| Compound | Space group | Case | Functional | Result |
|---|---|---|---|---|
| HfSi2GeO8 | Cmm2 | - | HSEsol | calculated lowest direct bandgap 4.540 eV |
| B2PAs | P-4m2 | (100) biaxial strain, ε_∥ = +1.5%, ε_⊥ = 0 | HSE06 | calculated lowest direct bandgap 1.915 eV; E_strained − E_unstrained 7.346 meV/atom; mean biaxial stress (tension positive) 6.066 GPa |
| ZnLiKSe2 | I-4m2 | - | r2SCAN0 | calculated lowest direct bandgap 3.912 eV |
| ZnCdMgSe3 | R3m | - | r2SCAN | calculated lowest direct bandgap 1.661 eV |
| Sc4Ba3O9 | R-3 | (11-20) biaxial strain, ε_∥ = +4.5%, ε_⊥ = 0 | DD-r2SCANH | calculated lowest direct bandgap 5.809 eV |
| NbOClBr2 | C2 | [100] axis strained uniaxially by -0.8% | r2SCAN+D3(BJ)-ATM | calculated lowest direct bandgap 2.360 eV |
| NaYSTe | R3m | - | optPBE-vdW | calculated lowest direct bandgap 2.101 eV |
| BiSc2NaO6 | R3 | - | PBEsol | calculated lowest direct bandgap 1.821 eV |